Computed values

Task: estimate the a learned potential (on structures that it relaxed and DFT didn't) result for perovskite rubidium calcium hydride (ion: H, by: vacancy, directions: 1).
Answer: ML-potential V_H hopping barrier E_mig for the easiest percolating pathway 0.30 eV